Relaxed structures from a DFT study of these cases:
- an O vacancy with added S near the interface of amorphous La2O3 on amorphous SiO2
- an O vacancy near the interface of amorphous La2O3 on amorphous SiO2

They can include metastable forms and reference structures, such as a clean host or a free molecule. Learned potentials proposed many of the starting structures, and made any amorphous part.

A periodic cell (La36O123SSi35, charge +4), relaxed in r2SCAN:
195
Lattice="11 0 0 0 11 0 0 0 26.0342" pbc="T T T"
Si 1.311 3.864 0.214
O 5.678 8.08 0.21
O 0.944 8.21 0.284
La 1.337 0.742 0.447
O 7.394 10.869 0.555
La 8.722 2.963 0.679
La 10.215 6.593 0.7
O 9.951 0.459 0.807
O 2.73 3.411 0.921
O 3.042 10.324 1.015
O 0.112 3.255 1.142
La 2.79 7.063 1.301
O 5.768 3.345 1.839
O 8.786 5.035 2.042
La 7.2 8.941 2.243
O 5.413 10.538 2.334
O 0.757 6.069 2.493
O 9.518 8.414 2.483
O 8.63 2.105 2.848
O 4.31 5.952 2.911
O 1.276 0.594 2.984
La 6.713 5.279 3.065
La 10.001 0.003 3.24
La 3.293 3.898 3.231
La 3.265 10.483 3.349
La 6.409 1.4 3.391
O 2.594 8.244 3.377
La 10.299 3.89 3.617
O 6.578 7.522 4.024
La 0.255 7.604 4.124
O 7.821 10.446 4.079
O 4.008 2.022 4.286
O 1.435 3.74 4.606
O 10.434 1.716 4.986
O 7.186 4.224 5.025
La 4.127 7.254 4.965
O 10.304 5.66 5.251
O 10.35 9.378 5.398
La 1.668 1.598 5.521
O 3.833 5.022 5.588
O 6.331 1.296 5.798
La 7.754 8.592 5.837
O 2.803 10.484 5.797
O 1.836 7.385 6.064
La 8.624 1.011 6.273
La 5.393 3.377 6.333
La 1.495 5.124 6.575
O 5.45 8.352 6.725
La 8.678 5.148 6.955
La 1.324 9.424 7.164
O 7.625 10.292 7.511
O 1.869 2.828 7.561
La 5.111 10.576 7.625
O 8.735 2.848 7.687
O 8.042 7.276 7.783
O 10.658 0.175 7.96
O 6.418 4.751 8.028
O 10.736 4.891 8.164
O 5.161 2.025 8.472
O 2.929 10.172 8.644
O 3.427 5.656 8.695
La 5.881 6.996 8.747
La 10.777 2.426 8.925
La 9.138 9.931 9.3
La 3.302 3.042 9.411
S 2.609 6.84 9.425
La 7.195 3.026 9.467
O 5.526 9.301 9.729
O 8.964 1.375 10.169
La 10.785 5.829 10.278
O 8.632 4.833 10.463
O 10.567 8.278 10.456
O 1.005 3.706 10.574
La 3.068 10.223 10.842
O 2.604 1.389 10.86
O 5.949 6.69 11.247
O 8.462 9.928 11.539
O 4.078 3.902 11.607
O 6.518 2.633 11.762
La 6.399 8.95 11.851
La 8.512 1.216 12.398
O 4.921 10.749 12.37
La 1.8 2.821 12.549
Si 5.265 3.272 12.545
La 7.872 5.392 12.506
La 10.213 8.76 12.74
La 4.184 6.157 12.82
O 10.407 6.224 12.815
O 1.681 9.604 12.896
O 0.049 1.403 13.052
O 1.861 5.23 13.088
O 8.871 3.39 13.372
O 5.756 4.564 13.396
O 8.082 7.747 13.438
O 4.493 2.162 13.472
Si 4.736 0.564 13.748
Si 0.508 5.656 13.875
O 5.595 7.717 13.965
O 9.472 10.69 14.061
O 3.349 0.126 14.435
Si 2.11 10.074 14.392
Si 10.639 0.719 14.488
O 6.105 0.385 14.625
O 10.913 4.368 14.687
Si 7.037 7.801 14.711
Si 9.546 3.464 14.837
O 0.896 6.837 14.949
O 0.886 10.879 15.127
O 2.618 8.758 15.199
O 10.027 1.989 15.352
O 3.496 6.215 15.399
O 7.217 9.174 15.537
O 7.412 6.551 15.667
Si 2.246 7.289 15.737
O 8.402 4.147 15.779
Si 6.65 10.616 15.979
O 5.701 4.707 16.246
Si 7.28 5.138 16.442
Si 4.261 5.335 16.623
O 7.812 0.474 16.698
O 3.16 4.213 16.999
O 5.39 10.453 16.969
O 2.105 7.329 17.337
O 0.944 2.89 17.781
O 4.491 6.402 17.816
O 7.636 5.234 18.021
Si 8.262 1.213 18.067
O 9.868 1.37 18.184
O 7.556 2.666 18.181
Si 2.376 3.493 18.225
Si 3.356 7.425 18.389
O 3.914 8.915 18.475
Si 5.147 9.936 18.484
O 3.358 2.323 18.736
Si 10.737 2.578 18.83
Si 8.128 3.987 18.939
O 9.744 3.857 19.015
O 6.509 9.202 19.024
O 4.778 0.196 19.427
O 7.784 0.417 19.378
O 1.97 4.545 19.394
O 2.902 6.937 19.833
Si 3.7 1.281 19.917
Si 7.584 9.952 19.985
O 9.037 9.268 20.205
O 0.359 2.204 20.287
O 2.369 0.507 20.414
O 7.514 4.08 20.434
Si 2.504 5.543 20.534
O 4.309 2.159 21.149
Si 1.04 1.034 21.181
O 3.811 4.832 21.161
O 0.327 8.265 21.164
Si 10.219 9.431 21.317
O 10.95 10.861 21.305
O 6.831 10.114 21.407
O 1.452 5.957 21.706
Si 4.323 3.548 21.964
Si 7.367 3.859 22.011
Si 1.313 7.506 22.193
O 2.84 8.117 22.203
O 7.974 2.437 22.538
O 5.811 3.856 22.492
O 1.555 1.601 22.623
O 8.061 5.082 22.801
O 9.493 9.287 22.753
Si 6.285 10.103 22.877
O 4.728 9.716 23.11
O 3.422 3.393 23.326
Si 3.87 8.355 23.393
O 6.35 0.564 23.586
O 4.941 7.199 23.74
O 0.798 7.755 23.719
O 7.123 9.068 23.804
Si 7.517 1.669 23.889
Si 2.389 2.221 23.854
Si 8.693 8.693 23.978
O 8.883 7.119 24.233
Si 8.218 5.629 24.298
O 8.793 0.893 24.559
O 0.971 10.333 24.706
O 3.04 8.626 24.787
O 3.329 1.342 24.858
O 1.281 2.928 24.859
Si 1.343 8.809 24.875
O 6.935 2.656 25.02
O 6.764 5.82 25.058
O 9.181 4.813 25.265
Si 5.462 6.809 25.25
O 9.177 9.331 25.393
La 4.85 3.564 25.715
O 4.367 5.817 25.906
La 4.885 10.46 25.909
Si 8.829 10.862 25.853
O 1.25 5.44 26.013

A periodic cell (La36O123SSi35, charge +4), relaxed in r2SCAN:
195
Lattice="11 0 0 0 11 0 0 0 26.0342" pbc="T T T"
O 4.741 5.893 0.302
O 0.938 8.22 0.29
O 5.849 8.233 0.252
La 1.412 0.859 0.356
O 7.498 10.992 0.567
La 8.788 3.038 0.691
O 2.839 3.353 0.716
La 10.46 6.373 0.738
O 10.048 0.558 0.775
O 0.232 3.529 0.952
O 3.06 10.366 0.992
La 2.854 7.314 1.332
O 6.13 3.347 1.488
O 8.794 5.089 2.146
La 7.356 9.129 2.305
O 5.436 10.771 2.314
O 1.002 6.22 2.494
La 6.367 5.419 2.649
O 9.603 8.627 2.672
O 1.433 1.053 2.916
O 8.71 2.193 2.86
La 2.383 4.163 3.023
La 10.184 0.142 3.248
O 4.025 5.795 3.176
La 6.527 1.638 3.271
La 3.262 10.68 3.303
O 2.678 8.468 3.357
O 6.389 7.646 3.894
La 9.496 4.101 4.17
La 0.173 7.662 4.213
O 7.961 10.543 4.199
O 6.971 4.06 4.433
O 3.562 2.886 4.612
O 0.929 4.321 4.937
La 4.086 7.431 4.948
O 10.328 1.922 4.995
O 0.138 9.886 5.088
La 1.572 1.929 5.48
O 6.193 1.405 5.632
O 9.324 6.548 5.551
La 7.663 8.453 5.815
O 3.093 10.804 5.752
La 5.35 3.612 6.107
La 8.564 1.028 6.217
O 1.774 7.554 6.152
O 4.201 5.7 6.608
O 5.408 8.472 6.661
La 1.842 5.318 6.933
La 1.433 9.759 6.983
La 5.06 10.911 7.146
O 7.548 10.399 7.448
O 1.859 2.872 7.628
O 8.837 3.039 7.559
La 8.899 5.588 7.692
O 10.615 0.246 7.845
O 6.596 4.841 7.987
O 7.816 7.586 8.136
O 5.26 2.133 8.241
O 0.076 5.17 8.401
La 5.507 6.782 8.396
O 3.069 10.882 8.686
La 10.724 2.438 8.856
La 9.124 9.926 9.209
La 7.183 2.96 9.283
O 2.951 6.05 9.327
La 3.244 2.249 9.431
O 8.922 1.308 10.03
O 4.078 8.201 10.193
O 8.976 4.794 10.317
O 10.993 9.027 10.489
La 0.381 5.5 10.613
S 3.097 6.987 10.589
O 1.043 3.388 10.663
La 2.301 9.926 10.802
O 2.451 1.075 11.221
O 6.079 6.456 11.325
O 8.241 9.8 11.398
O 6.48 2.28 11.499
O 4.071 3.608 11.526
La 6.244 8.686 11.852
La 8.499 1.11 12.268
La 7.979 5.327 12.297
O 4.651 10.347 12.321
Si 5.311 2.97 12.371
La 1.891 2.576 12.744
La 10.133 8.771 12.679
O 10.429 6.226 12.825
La 4.33 5.817 12.988
O 10.994 1.285 13.053
O 1.781 5.095 13.062
O 1.459 9.473 13.083
O 5.932 4.208 13.22
O 4.567 1.882 13.347
O 8.838 3.285 13.27
O 8.036 7.679 13.348
Si 4.629 0.269 13.637
Si 0.477 5.585 13.911
O 5.604 7.608 13.996
O 9.394 10.597 14.029
O 3.22 0.076 14.419
O 6.016 0.045 14.498
Si 10.546 0.637 14.489
Si 1.983 10.021 14.51
O 10.795 4.322 14.683
Si 7.077 7.694 14.684
Si 9.452 3.369 14.762
O 0.896 6.727 15.001
O 0.782 10.871 15.232
O 9.928 1.915 15.313
O 3.478 6.207 15.434
O 2.533 8.749 15.351
O 7.495 6.424 15.587
O 7.303 9.028 15.559
O 8.284 3.972 15.715
Si 2.208 7.244 15.798
Si 6.627 10.452 15.911
O 5.647 4.712 16.16
Si 7.252 5.037 16.375
O 7.712 0.427 16.617
Si 4.235 5.323 16.652
O 5.381 10.242 16.911
O 3.134 4.199 16.997
O 2.082 7.237 17.4
O 0.956 2.833 17.718
O 4.487 6.357 17.862
Si 8.234 1.121 17.994
O 7.603 5.126 17.953
O 9.846 1.304 18.056
O 7.52 2.561 18.207
Si 2.362 3.453 18.217
Si 3.338 7.372 18.438
O 3.896 8.86 18.534
Si 5.168 9.834 18.461
O 3.387 2.307 18.694
Si 10.727 2.489 18.73
O 9.741 3.772 18.923
Si 8.125 3.906 18.895
O 6.515 9.093 19.03
O 4.848 0.168 19.317
O 7.848 0.27 19.298
O 1.939 4.482 19.404
Si 3.773 1.239 19.839
O 2.873 6.884 19.875
Si 7.611 9.843 19.973
O 0.363 2.097 20.175
O 9.056 9.146 20.236
O 2.444 0.456 20.32
O 7.577 4.093 20.405
Si 2.509 5.468 20.546
Si 1.093 0.957 21.068
O 4.42 2.101 21.065
O 3.868 4.765 21.064
O 0.378 8.17 21.188
O 0.034 10.761 21.191
Si 10.276 9.351 21.305
O 6.844 10.067 21.382
O 1.514 5.876 21.771
Si 4.413 3.497 21.868
Si 7.444 3.859 21.983
Si 1.378 7.441 22.233
O 2.92 8.025 22.271
O 5.877 3.851 22.439
O 1.616 1.551 22.495
O 8.041 2.417 22.463
O 8.119 5.079 22.799
O 9.591 9.33 22.767
Si 6.361 10.038 22.879
O 3.504 3.341 23.218
O 4.814 9.63 23.17
Si 3.909 8.309 23.49
O 6.461 0.508 23.571
Si 2.459 2.171 23.719
O 0.842 7.754 23.735
Si 7.609 1.658 23.831
O 7.215 8.981 23.759
O 4.907 7.119 23.948
Si 8.8 8.704 23.988
O 9.049 7.132 24.204
Si 8.339 5.67 24.276
O 8.895 0.916 24.511
O 3.37 1.281 24.732
O 1.351 2.941 24.672
O 0.973 10.349 24.703
O 3.049 8.657 24.841
O 7.02 2.679 24.917
Si 1.346 8.83 24.886
O 6.913 5.914 25.074
O 9.284 4.821 25.232
Si 5.631 6.889 25.404
O 9.211 9.382 25.405
La 4.963 3.642 25.56
O 1.566 5.515 25.826
Si 8.923 10.933 25.837
La 4.961 10.57 25.933
Si 1.472 3.935 26.005

A periodic cell (La36O123SSi35, charge +3, net moment 1 μB), relaxed in r2SCAN:
195
Lattice="11 0 0 0 11 0 0 0 26.0342" pbc="T T T"
O 5.841 8.227 0.25
La 1.398 0.906 0.349
O 4.738 5.878 0.276
O 0.947 8.262 0.315
O 7.488 10.97 0.581
La 8.801 3.063 0.72
O 2.823 3.407 0.715
O 10.045 0.523 0.795
La 10.36 6.514 0.847
O 0.235 3.445 0.951
O 3.055 10.458 0.988
La 2.82 7.234 1.34
O 6.102 3.305 1.493
O 8.762 5.048 2.185
La 7.352 9.074 2.323
O 5.423 10.731 2.334
O 0.957 6.198 2.533
O 9.57 8.342 2.533
La 6.339 5.379 2.664
O 1.414 1.062 2.909
O 8.712 2.168 2.869
La 2.335 4.109 3.058
O 3.98 5.754 3.154
La 10.197 0.183 3.259
La 6.54 1.589 3.289
O 2.672 8.462 3.333
La 3.239 10.686 3.311
O 6.373 7.59 3.892
La 9.455 4.098 4.238
O 7.995 10.474 4.153
La 0.141 7.616 4.258
O 6.94 4.016 4.424
O 3.53 2.817 4.614
La 4.06 7.405 4.929
O 10.34 1.903 4.969
O 0.921 4.318 4.994
O 0.036 9.837 5.11
O 6.218 1.347 5.633
La 1.552 1.943 5.574
O 9.312 6.468 5.572
O 3.052 10.781 5.757
La 7.642 8.397 5.858
La 5.333 3.567 6.11
O 1.758 7.558 6.138
La 8.628 0.97 6.255
O 4.157 5.651 6.557
O 5.393 8.44 6.63
La 1.825 5.357 7.001
La 1.407 9.752 7.008
La 5.045 10.873 7.15
O 8.858 3.005 7.502
O 7.552 10.365 7.474
O 1.796 2.915 7.683
O 10.61 0.279 7.842
La 8.869 5.551 7.781
O 6.559 4.777 7.951
O 7.81 7.559 8.131
O 5.18 2.093 8.186
La 5.426 6.737 8.396
O 0.071 5.221 8.529
O 3.026 10.884 8.664
La 10.669 2.544 8.984
La 7.156 2.882 9.246
La 9.158 9.906 9.22
O 2.954 6.301 9.254
La 3.212 2.224 9.434
O 8.92 1.244 10.039
O 4.244 8.31 10.009
O 8.77 4.487 10.181
O 0.047 8.912 10.464
La 0.782 5.668 10.626
O 1.122 3.456 10.694
S 3.285 7.104 10.745
La 2.39 9.883 10.809
O 2.446 1.052 11.232
O 6.191 6.416 11.243
O 8.269 9.756 11.394
O 6.449 2.208 11.467
O 4.078 3.586 11.499
La 6.226 8.625 11.795
La 8.028 5.265 12.172
La 8.461 1.071 12.269
Si 5.322 2.957 12.342
O 4.696 10.364 12.315
O 10.513 6.211 12.734
La 10.147 8.747 12.663
La 1.913 2.56 12.752
O 10.968 1.331 13.039
La 4.341 5.807 12.967
O 1.82 5.057 13.135
O 1.437 9.524 13.082
O 5.976 4.197 13.157
O 8.789 3.249 13.273
O 8.088 7.62 13.338
O 4.576 1.896 13.354
Si 4.655 0.28 13.63
Si 0.479 5.577 13.898
O 5.644 7.581 13.974
O 9.421 10.595 14.026
O 3.25 0.072 14.418
O 6.038 0.078 14.506
Si 10.548 0.666 14.472
Si 1.982 10.056 14.501
O 10.729 4.357 14.67
Si 7.117 7.674 14.655
Si 9.413 3.37 14.753
O 0.874 6.738 14.986
O 0.808 10.946 15.223
O 9.92 1.929 15.317
O 3.465 6.242 15.425
O 2.494 8.777 15.354
O 7.331 9.033 15.508
O 7.511 6.451 15.635
O 8.254 3.965 15.723
Si 2.184 7.265 15.781
Si 6.656 10.444 15.893
O 5.631 4.743 16.141
Si 7.241 5.049 16.375
O 7.738 0.415 16.615
Si 4.223 5.361 16.634
O 5.42 10.22 16.907
O 3.126 4.236 16.994
O 2.066 7.256 17.389
O 0.958 2.863 17.719
O 4.479 6.389 17.851
Si 8.249 1.117 17.987
O 7.572 5.114 17.962
O 9.86 1.311 18.058
O 7.524 2.55 18.211
Si 2.365 3.483 18.214
Si 3.325 7.399 18.422
O 3.886 8.887 18.524
Si 5.174 9.844 18.457
O 3.39 2.33 18.675
Si 10.729 2.507 18.726
O 9.736 3.784 18.912
Si 8.117 3.901 18.895
O 6.502 9.098 19.066
O 4.851 0.192 19.293
O 7.863 0.265 19.291
O 1.951 4.5 19.416
Si 3.782 1.267 19.823
O 2.863 6.915 19.863
Si 7.608 9.856 19.992
O 0.364 2.118 20.173
O 2.454 0.489 20.319
O 9.049 9.153 20.262
O 7.593 4.081 20.416
Si 2.524 5.499 20.546
O 4.434 2.138 21.04
O 3.898 4.808 21.046
Si 1.1 0.982 21.068
O 0.371 8.182 21.208
O 0.049 10.775 21.176
Si 10.28 9.373 21.319
O 6.846 10.122 21.395
O 1.533 5.899 21.777
Si 4.426 3.531 21.853
Si 7.46 3.846 21.995
Si 1.381 7.462 22.251
O 2.919 8.055 22.276
O 5.889 3.861 22.436
O 1.612 1.58 22.495
O 8.042 2.395 22.467
O 8.155 5.045 22.821
O 9.601 9.382 22.782
Si 6.356 10.066 22.892
O 3.496 3.384 23.184
O 4.812 9.652 23.168
Si 3.908 8.333 23.498
O 6.451 0.527 23.602
Si 2.454 2.224 23.712
O 0.853 7.774 23.754
O 7.216 8.998 23.75
Si 7.617 1.662 23.853
O 4.902 7.135 23.94
Si 8.801 8.717 23.979
O 9.053 7.144 24.141
Si 8.357 5.682 24.286
O 8.892 0.902 24.53
O 3.372 1.348 24.727
O 1.349 3.008 24.652
O 0.981 10.372 24.698
O 7.047 2.707 24.923
O 3.058 8.679 24.855
Si 1.354 8.856 24.907
O 6.921 5.941 25.057
O 9.29 4.879 25.289
Si 5.627 6.889 25.396
O 9.204 9.367 25.411
La 4.949 3.611 25.577
O 1.489 5.553 25.879
Si 8.913 10.918 25.856
Si 1.437 3.971 26.017
La 4.963 10.566 25.969

A periodic cell (La36O123SSi35, charge +3, net moment 1 μB), relaxed in r2SCAN:
195
Lattice="11 0 0 0 11 0 0 0 26.0342" pbc="T T T"
Si 1.327 3.887 0.142
O 5.746 8.096 0.221
O 0.954 8.205 0.296
La 1.358 0.796 0.434
O 7.417 10.914 0.547
La 8.672 2.984 0.711
La 10.329 6.463 0.7
O 9.969 0.505 0.8
O 2.733 3.398 0.858
O 3.065 10.37 1.014
O 0.094 3.368 1.082
La 2.799 7.04 1.317
O 5.923 3.344 1.722
O 8.777 5.1 2.038
La 7.29 9.013 2.267
O 5.439 10.573 2.363
O 0.823 6.068 2.508
O 9.567 8.581 2.662
O 1.344 0.814 2.916
O 8.623 2.16 2.87
O 4.278 5.911 2.921
La 6.656 5.329 3.001
La 3.147 3.91 3.211
La 10.082 0.073 3.268
La 3.262 10.54 3.349
La 6.391 1.459 3.406
O 2.631 8.283 3.36
La 10.242 3.969 3.664
O 6.51 7.587 3.967
La 0.319 7.682 4.112
O 4.032 2.098 4.199
O 7.887 10.477 4.212
O 1.368 3.745 4.658
O 10.367 1.849 5.029
O 7.156 4.348 4.996
La 4.074 7.257 4.956
O 0.24 9.917 5.138
O 10.288 5.749 5.301
La 1.594 1.583 5.461
O 3.74 5.053 5.619
O 6.293 1.368 5.807
La 7.555 8.582 5.842
O 3.196 10.508 5.853
O 1.84 7.438 6.135
La 8.55 1.052 6.27
La 5.368 3.492 6.305
La 1.468 5.134 6.61
O 5.434 8.325 6.723
La 8.674 5.236 6.992
La 1.479 9.584 7.061
O 1.755 2.777 7.499
O 7.567 10.303 7.469
La 5.077 10.754 7.468
O 8.641 2.932 7.663
O 8.091 7.442 7.874
O 10.598 0.046 7.985
O 6.421 4.882 7.993
O 10.691 4.892 8.212
O 5.189 2.108 8.395
O 3.438 5.84 8.684
O 2.978 10.929 8.678
La 5.83 7.043 8.769
La 10.655 2.367 8.856
La 9.119 9.693 9.176
La 3.139 2.465 9.379
La 7.117 3.104 9.458
S 2.507 6.85 9.475
O 5.275 9.24 9.805
O 8.852 1.429 10.102
La 10.791 5.687 10.364
O 8.573 4.851 10.518
O 10.593 8.134 10.465
O 0.924 3.469 10.563
La 3.088 10.053 10.759
O 2.618 1.178 11.178
O 5.888 6.656 11.254
O 8.436 9.841 11.415
O 4.009 3.771 11.513
O 6.442 2.504 11.719
La 6.363 8.912 11.863
La 8.467 1.163 12.286
O 4.843 10.622 12.406
Si 5.183 3.164 12.473
La 7.815 5.364 12.548
La 1.744 2.72 12.587
La 10.188 8.713 12.686
La 4.141 6.066 12.769
O 10.318 6.176 12.873
O 1.655 9.479 12.864
O 10.952 1.297 13.01
O 1.779 5.208 13.01
O 8.819 3.323 13.344
O 5.679 4.465 13.325
O 8.045 7.743 13.432
O 4.437 2.086 13.463
Si 4.649 0.488 13.748
Si 0.459 5.59 13.873
O 5.568 7.622 13.962
O 9.346 10.616 14.02
O 3.256 0.071 14.448
Si 10.536 0.617 14.44
Si 2.047 9.985 14.352
O 6.019 0.317 14.634
O 10.899 4.258 14.646
Si 7.005 7.755 14.705
Si 9.512 3.375 14.799
O 0.866 6.725 14.986
O 0.777 10.748 15.062
O 2.571 8.684 15.184
O 9.98 1.901 15.324
O 3.473 6.146 15.381
O 7.425 6.49 15.631
O 7.15 9.113 15.564
Si 2.222 7.216 15.729
O 8.391 4.08 15.759
Si 6.605 10.573 15.975
O 5.697 4.664 16.22
Si 7.279 5.083 16.415
Si 4.258 5.292 16.605
O 7.779 0.437 16.677
O 3.166 4.172 17.012
O 5.37 10.427 17
O 2.104 7.274 17.332
O 0.952 2.847 17.772
O 4.498 6.37 17.789
Si 8.251 1.167 18.044
O 7.635 5.187 17.994
O 9.859 1.332 18.148
O 7.545 2.619 18.189
Si 2.379 3.451 18.233
Si 3.358 7.381 18.376
O 3.912 8.871 18.483
Si 5.146 9.891 18.505
O 3.365 2.28 18.736
Si 10.733 2.532 18.804
Si 8.128 3.949 18.924
O 9.744 3.815 18.985
O 6.509 9.15 19.039
O 7.797 0.357 19.356
O 1.964 4.497 19.406
O 4.784 0.147 19.456
O 2.902 6.894 19.82
Si 3.708 1.242 19.923
Si 7.596 9.903 19.987
O 9.05 9.219 20.212
O 0.347 2.156 20.262
O 2.37 0.471 20.402
O 7.532 4.08 20.421
Si 2.51 5.507 20.535
O 4.32 2.128 21.145
O 3.835 4.803 21.13
Si 1.041 1.002 21.168
O 0.347 8.233 21.176
Si 10.231 9.393 21.328
O 10.956 10.825 21.299
O 6.852 10.079 21.407
O 1.476 5.933 21.719
Si 4.341 3.526 21.948
Si 7.388 3.861 22.001
Si 1.341 7.485 22.212
O 2.87 8.088 22.213
O 8.005 2.438 22.511
O 5.829 3.841 22.469
O 1.569 1.586 22.592
O 8.069 5.093 22.788
O 9.508 9.268 22.763
Si 6.306 10.093 22.881
O 4.747 9.708 23.107
O 3.427 3.388 23.297
Si 3.889 8.352 23.411
O 6.378 0.566 23.556
O 0.823 7.755 23.728
Si 2.403 2.206 23.828
O 4.963 7.202 23.767
O 7.144 9.067 23.815
Si 7.547 1.67 23.864
Si 8.713 8.694 24.004
O 8.909 7.119 24.246
Si 8.243 5.629 24.294
O 8.818 0.89 24.53
O 0.981 10.333 24.713
O 3.351 1.331 24.821
O 1.281 2.906 24.813
O 3.057 8.634 24.798
Si 1.356 8.813 24.894
O 6.954 2.665 24.976
O 6.791 5.818 25.052
O 9.205 4.789 25.237
Si 5.506 6.822 25.275
O 9.189 9.35 25.411
La 4.877 3.573 25.697
Si 8.856 10.893 25.849
O 1.325 5.45 25.885
O 4.425 5.83 25.947
La 4.911 10.466 25.935

A periodic cell (La36O123SSi35, charge +1, net moment 1 μB), relaxed in r2SCAN:
195
Lattice="11 0 0 0 11 0 0 0 26.0342" pbc="T T T"
Si 1.378 3.905 0.099
O 5.677 8.139 0.214
O 0.901 8.227 0.249
La 1.337 0.84 0.44
O 7.421 10.878 0.494
O 9.965 0.477 0.821
La 8.732 2.993 0.797
O 2.753 3.381 0.865
La 10.364 6.448 0.882
O 0.132 3.317 0.959
O 3.035 10.376 0.997
La 2.829 7.232 1.29
O 6.112 3.341 1.585
O 8.824 4.969 2.235
La 7.276 9.076 2.336
O 5.421 10.718 2.32
O 0.986 6.169 2.548
O 9.521 8.373 2.548
La 6.5 5.375 2.839
O 4.149 5.918 2.831
O 1.286 0.796 2.907
O 8.629 2.075 2.953
La 10.097 0.023 3.312
La 2.697 4.181 3.281
O 2.681 8.416 3.338
La 3.256 10.651 3.35
La 6.385 1.606 3.442
O 6.395 7.58 3.923
La 9.61 3.936 4.241
O 7.878 10.369 4.232
O 3.722 2.316 4.269
La 0.142 7.548 4.261
O 6.935 3.975 4.556
O 0.983 4.053 4.924
La 4.027 7.337 4.887
O 10.34 1.731 5.065
O 10.974 9.709 5.154
La 1.605 1.757 5.468
O 3.743 5.094 5.494
O 9.382 6.274 5.463
O 6.235 1.347 5.78
O 3.062 10.59 5.805
La 7.587 8.353 5.864
O 1.783 7.42 6.124
La 8.53 0.902 6.321
La 5.327 3.514 6.254
O 5.373 8.236 6.692
La 1.835 5.209 6.984
La 1.401 9.59 7.061
O 7.509 10.22 7.433
La 5.033 10.672 7.441
O 1.804 2.708 7.581
O 8.81 2.933 7.578
La 8.844 5.476 7.633
O 6.543 4.848 7.898
O 10.519 10.984 8.003
O 7.996 7.567 8.147
O 5.226 2.023 8.37
O 10.974 4.972 8.402
O 3.706 5.048 8.556
O 2.927 10.657 8.616
La 5.479 6.87 8.758
La 10.716 2.317 8.893
La 9.015 9.566 9.194
La 7.167 2.993 9.338
La 3.273 2.716 9.426
O 5.293 9.208 9.757
S 2.715 6.962 9.97
O 8.832 1.423 10.096
O 8.734 4.778 10.309
O 10.393 8.019 10.543
O 1.003 3.369 10.637
La 0.158 5.652 10.577
La 3.135 10.016 10.717
O 2.767 1.197 11.141
O 5.975 6.552 11.177
O 8.415 9.879 11.465
O 4.024 3.8 11.629
O 6.512 2.638 11.663
La 6.379 8.842 11.758
La 8.464 1.159 12.278
La 7.871 5.328 12.31
O 4.985 10.641 12.366
Si 5.273 3.226 12.513
La 1.854 2.592 12.62
La 4.114 6.067 12.627
La 10.153 8.68 12.695
O 10.316 6.136 12.923
O 1.605 9.53 12.862
O 10.931 1.317 12.999
O 1.727 5.1 13.053
O 8.846 3.349 13.329
O 5.764 4.535 13.331
O 8.021 7.663 13.383
O 4.588 2.094 13.482
Si 4.742 0.482 13.704
Si 0.444 5.553 13.933
O 5.528 7.662 13.89
O 9.378 10.605 14.056
O 3.305 0.094 14.346
Si 2.056 10.04 14.32
Si 10.543 0.642 14.437
O 6.074 0.307 14.646
Si 6.966 7.712 14.634
Si 9.476 3.388 14.805
O 10.84 4.307 14.796
O 0.892 6.751 14.968
O 0.843 10.864 15.07
O 2.567 8.748 15.179
O 9.951 1.91 15.323
O 3.486 6.197 15.359
O 7.178 9.064 15.511
O 7.34 6.472 15.62
Si 2.24 7.266 15.697
O 8.314 4.027 15.762
Si 6.641 10.514 15.953
O 5.645 4.626 16.232
Si 7.227 5.061 16.387
Si 4.231 5.317 16.573
O 7.787 0.369 16.718
O 3.105 4.227 16.977
O 5.381 10.347 16.953
O 2.114 7.324 17.307
O 0.969 2.815 17.76
O 4.489 6.378 17.774
O 7.606 5.17 17.971
Si 8.256 1.147 18.056
O 9.867 1.311 18.152
O 7.553 2.6 18.196
Si 2.377 3.467 18.206
Si 3.356 7.393 18.361
O 3.925 8.873 18.522
Si 5.168 9.88 18.478
O 3.413 2.324 18.679
Si 10.74 2.523 18.784
O 9.763 3.818 18.918
Si 8.142 3.949 18.896
O 6.534 9.157 19.023
O 4.817 0.175 19.382
O 7.809 0.371 19.391
O 1.955 4.484 19.404
O 2.879 6.889 19.791
Si 3.751 1.275 19.86
Si 7.606 9.905 19.992
O 9.067 9.227 20.185
O 2.403 0.517 20.329
O 0.345 2.166 20.253
O 7.622 4.099 20.42
Si 2.515 5.504 20.52
Si 1.079 1.012 21.132
O 4.384 2.149 21.076
O 3.856 4.81 21.088
O 0.354 8.224 21.13
O 0.016 10.815 21.245
Si 10.256 9.399 21.296
O 6.847 10.053 21.402
O 1.498 5.941 21.713
Si 4.397 3.538 21.899
Si 7.453 3.856 22
Si 1.354 7.503 22.184
O 2.881 8.116 22.182
O 5.88 3.874 22.404
O 8.034 2.412 22.484
O 1.629 1.579 22.55
O 9.521 9.311 22.723
O 8.14 5.048 22.836
Si 6.329 10.084 22.891
O 4.763 9.72 23.105
O 3.496 3.37 23.242
Si 3.876 8.382 23.407
O 6.428 0.558 23.552
O 0.814 7.801 23.677
Si 2.462 2.207 23.792
O 4.926 7.213 23.764
O 7.17 9.034 23.789
Si 7.588 1.677 23.869
Si 8.753 8.695 23.971
O 8.981 7.124 24.157
Si 8.286 5.661 24.323
O 8.862 0.9 24.527
O 1.362 2.961 24.738
O 0.962 10.379 24.683
O 3.39 1.332 24.793
O 3.021 8.67 24.77
O 6.996 2.696 24.946
Si 1.316 8.854 24.865
O 6.826 5.922 25.031
O 9.187 4.858 25.348
Si 5.498 6.854 25.268
O 9.229 9.359 25.363
La 4.888 3.565 25.722
Si 8.874 10.884 25.836
O 1.37 5.478 25.912
O 4.47 5.829 25.964
La 4.919 10.522 25.968
